Computed values

formula, space group, theory, result, expt.
orthorhombic Fe3IrPd2, Cmmm, r²SCAN, crystallographic density D_x 11.62 g/cc; formation energy with respect to competing phases 64 meV/atom; crystal binding energy relative to isolated atoms 4.99 eV atom⁻¹; Fermi-level density of states 0.51 per eV per atom, -
orthorhombic NaTl2CuSiTe4, Ima2, r2SCAN+rVV10, crystallographic density D_x 6.14 g/cc; formation energy with respect to competing phases 49 meV/atom; crystal binding energy relative to isolated atoms 3.09 eV atom⁻¹, -
tetragonal CoPtGa2O6, I4_1/acd, r2SCAN+U, crystallographic density D_x 7.64 g/cc; formation energy with respect to competing phases 106 meV/atom, -
rhombohedral FeGaRh2O6, R3, r2SCAN+U, crystallographic density D_x 6.90 g/cc; formation energy with respect to competing phases 49 meV/atom, -
In2WO5(O2), Pna21, r2SCAN+rVV10, crystallographic density D_x 7.39 g/cc; formation energy with respect to competing phases 160 meV/atom; crystal binding energy relative to isolated atoms 5.11 eV atom⁻¹, -
orthorhombic MoNiSi, Pnma, r²SCAN, crystallographic density D_x 8.06 g/cc; crystal binding energy relative to isolated atoms 5.47 eV atom⁻¹; Fermi-level density of states 0.545 per eV per atom, -
tetragonal Cu2Zn2O3, I4_1/amd, r²SCAN, crystallographic density D_x 5.78 g/cc; formation energy with respect to competing phases 168 meV/atom; crystal binding energy relative to isolated atoms 3.74 eV atom⁻¹, -
BiSi2O4, P1, r2SCAN+rVV10, crystallographic density D_x 4.51 g/cc; formation energy with respect to competing phases 60 meV/atom; crystal binding energy relative to isolated atoms 5.93 eV atom⁻¹; Fermi-level density of states 0.02 per eV per atom, -
Ni2MoO5, P-1, r2SCAN+U, crystallographic density D_x 5.62 g/cc; formation energy with respect to competing phases 110 meV/atom, -
orthorhombic GaGeF7, C222_1, r2SCAN+rVV10, crystallographic density D_x 4.60 g/cc; formation energy with respect to competing phases 7 meV/atom; crystal binding energy relative to isolated atoms 4.21 eV atom⁻¹, -
TiV3N4, Cmmm, r²SCAN, crystallographic density D_x 5.83 g/cc; formation energy with respect to competing phases 73 meV/atom; crystal binding energy relative to isolated atoms 6.16 eV atom⁻¹; Fermi-level density of states 0.46 per eV per atom, -
Fe2Nb4O13, C2/m, r²SCAN, crystallographic density D_x 4.58 g/cc; crystal binding energy relative to isolated atoms 6.36 eV atom⁻¹, -
MAX-phase chromium aluminum carbide, -, r²SCAN, crystallographic density D_x 5.27 g/cc; formation energy with respect to competing phases -7 meV/atom; crystal binding energy relative to isolated atoms 4.68 eV atom⁻¹; Fermi-level density of states 0.44 per eV per atom, density = 5.24 g/cm³ (theoretical (X-ray) density)
Lu2NiO4, Cccm, r2SCAN+U, crystallographic density D_x 8.59 g/cc; formation energy with respect to competing phases 332 meV/atom, -
orthorhombic CuMgV2O6, Amm2, r2SCAN+U, crystallographic density D_x 3.44 g/cc; formation energy with respect to competing phases 55 meV/atom, -
monoclinic Ir2Zn3Sn5, C2/c, r²SCAN, crystallographic density D_x 9.30 g/cc; formation energy with respect to competing phases -7 meV/atom; crystal binding energy relative to isolated atoms 3.71 eV atom⁻¹; Fermi-level density of states 0.27 per eV per atom, -
tetragonal dicalcium silicide, P4/nmm, r²SCAN, crystallographic density D_x 2.08 g/cc; formation energy with respect to competing phases 103 meV/atom; crystal binding energy relative to isolated atoms 3.39 eV atom⁻¹, "Ca2Si (PbCl2 type, Pnma): density = 2.17 g/cm³"
triclinic zinc thiogallate, P-1, r²SCAN, crystallographic density D_x 3.74 g/cc; formation energy with respect to competing phases 101 meV/atom; crystal binding energy relative to isolated atoms 3.50 eV atom⁻¹, ZnGa2S4 (phase not stated): density = 3.8 g/cm³ (structure assignment uncertain)
monoclinic YNiNbO5, P2_1/c, r2SCAN+U, crystallographic density D_x 5.63 g/cc; formation energy with respect to competing phases 229 meV/atom, -
MnFeGe2, Imm2, r²SCAN, crystallographic density D_x 7.19 g/cc; formation energy with respect to competing phases 55 meV/atom; crystal binding energy relative to isolated atoms 3.98 eV atom⁻¹; Fermi-level density of states 0.41 per eV per atom, -
tetragonal nickel molybdate, I4_1md, r2SCAN+U, crystallographic density D_x 5.62 g/cc, -
VOF, P41212, r2SCAN+U, crystallographic density D_x 4.33 g/cc; formation energy with respect to competing phases 6 meV/atom, "VOF (rutile, P42/mnm): density = 4.41 g/cm³ (X-ray density, X-ray cell)"
orthorhombic GaTaO2, Cmcm, r²SCAN, crystallographic density D_x 8.17 g/cc; formation energy with respect to competing phases 171 meV/atom; crystal binding energy relative to isolated atoms 6.15 eV atom⁻¹; Fermi-level density of states 0.16 per eV per atom, -
trigonal Cd3IrO6, P-31c, r²SCAN, crystallographic density D_x 7.74 g/cc; crystal binding energy relative to isolated atoms 3.78 eV atom⁻¹, -